{"compound": "monoclinic Ga10Mg2B3N3P12", "space_group": "Cm, #8", "system": "far pair", "method": "r2SCAN", "remark": "doubtful", "total spin magnetic moment of the cell [μB]": 0.498, "largest atomic spin magnetic moment [μB]": 0.058}
{"compound": "tetragonal Sn2InSb", "space_group": "I-42d, #122", "method": "PBEsol", "E_form [eV/atom]": 0.1}
{"compound": "tetragonal Pt2Co", "space_group": "I41/amd, #141", "method": "PBEsol+SOC", "magnetization M [Bohr magnetons per atom]": 0.8}
{"compound": "rhombohedral PdCoGe2Si2", "space_group": "R3m, #160", "method": "PBEsol", "E_form [eV/atom]": -0.3}
{"compound": "tetragonal Pt7MgCa2P3", "space_group": "I-4m2, #119", "method": "r2SCAN+rVV10", "density of states N(E) averaged over approximately EF ± 0.4 eV [states/eV per atom]": 0.303}
{"compound": "SnGa2Au2Sr", "system": "(11-20) thin film, about 9 Å thick", "method": "r2SCAN", "computed E_gap [eV]": 0.0}
{"compound": "tetragonal GaPt2Fe", "space_group": "I4/mmm, #139", "system": "(100) surface plane, 3.9 Å film", "method": "r2SCAN", "computed E_gap [eV]": 0.0}
{"compound": "cuprite Cu2O", "system": "phosphorus-on-copper substitution, 1 in 32", "method": "r2SCANh", "remark": "doubtful", "computed largest energy gap near the Fermi level [eV]": 0.496, "computed gap between the highest occupied and lowest unoccupied levels [eV]": 0.496, "experimental value": "undoped Cu2O (Pn-3m): band gap = 2.1 eV (298 K)"}
{"compound": "rhombohedral TiGaCr3Se8", "space_group": "R3m, #160", "system": "neutral interstitial gallium, 26-atom cell", "method": "r2SCAN+rVV10", "remark": "doubtful: the moment doesn't fit the electron count, so bands are partly filled on this k-mesh", "total spin magnetic moment of the cell [μB]": 18.74, "largest atomic spin magnetic moment [μB]": 3.042}
{"compound": "MnZnFe4O8", "space_group": "F-43m", "system": "Pt substituting for Fe, 1 in 8", "method": "r2SCAN", "a [Å]": 8.532, "mean dopant-site bond length (CN = 6) [Å]": 2.030, "atomic volume change ΔΩ/Ω0 [%]": 0.919}
{"compound": "trigonal Pt3Ti2ZrSi3", "space_group": "P3m1, #156", "system": "gallium-on-silicon substitution (site 1 of 3), 1 in 12", "method": "r2SCAN", "energy of substitution [eV]": 0.8}
{"compound": "tetragonal In4NiCoSc6", "space_group": "I4/mmm, #139", "method": "optB88-vdW", "remark": "doubtful: it includes the strain energy of another functional's geometry", "enthalpy of mixing ΔH_mix from the P4/mmm end members Sc3CoIn2 and Sc3NiIn2 [meV atom⁻¹]": 0.046}
{"compound": "γ-Nb4N3", "system": "zinc-on-niobium substitution (5-fold site), 1 in 20", "method": "HSE06", "density of states N(E) averaged over approximately EF ± 0.4 eV [states/eV per atom]": 0.303}
{"compound": "orthorhombic Pt3RhNb", "space_group": "Cmcm, #63", "system": "(001) surface plane, 5.8 Å film", "method": "r2SCAN+SOC", "density of states N(E) averaged over approximately EF ± 0.2 eV [states/eV per atom]": 0.890}
{"compound": "Fe2Co3PtNi2", "space_group": "Cmmm", "method": "vdW-DF-cx", "density of states N(E) averaged over approximately EF ± 0.4 eV [states/eV per atom]": 0.936, "DOS spin polarization near EF [%]": -46.47, "largest atomic spin magnetic moment [μB]": 2.802}
{"compound": "Y2NiGe3", "space_group": "P6/mmm", "system": "Zn substituting for Ni, 1 in 4", "method": "HSE06", "density of states N(E) averaged over approximately EF ± 0.4 eV [states/eV per atom]": 0.291}
{"compound": "rhombohedral CuCo", "space_group": "R-3m, #166", "system": "(11-20) surface plane, 7.4 Å film", "method": "HSE06", "magnetization M [Bohr magnetons per atom]": 1.0}
{"compound": "monoclinic Ni2MnPt6Fe3", "space_group": "C2/m, #12", "method": "PBEsol", "remark": "not the ground state", "magnetization M [Bohr magnetons per atom]": 1.3}
{"compound": "tetragonal ZrPdAs2", "space_group": "P4/nmm, #129", "system": "(100) surface plane, 3.9 Å film", "method": "MGGAC", "remark": "doubtful", "density of states N(E) averaged over approximately EF ± 0.2 eV [states/eV per atom]": 0.327}
{"compound": "Au6In2Sn", "space_group": "C2/m", "system": "(100) surface, 8.7 Å film", "method": "BEEF-vdW", "work function Φ [eV]": 4.6}
{"compound": "monoclinic Al4Ga2P3As3", "space_group": "Pm, #6", "system": "neutral vacancy on the aluminum sublattice (site 1 of 4), 24-atom cell", "method": "r2SCAN", "remark": "doubtful: the moment doesn't fit the electron count, so bands are partly filled on this k-mesh", "total spin magnetic moment of the cell [μB]": 1.293, "largest atomic spin magnetic moment [μB]": 0.234}
{"compound": "tetragonal Pt2ZrSr", "space_group": "P4/mmm, #123", "system": "(110) surface plane, 12.0 Å film", "method": "HSE06", "work function Φ [eV]": 2.9}
{"compound": "tetragonal MnCu2SiS4", "space_group": "I-42m, #121", "system": "(100) surface plane, 5.3 Å film", "method": "PBEsol", "conduction band minimum below the vacuum level [eV]": 4.3}
{"compound": "triclinic Ga2In4N5As", "space_group": "P1, #1", "system": "silicon-on-gallium substitution (4-fold site), 1 in 4", "method": "r2SCAN+SOC", "remark": "doubtful: it includes the strain energy of another functional's geometry", "energy of substitution [eV]": 0.0}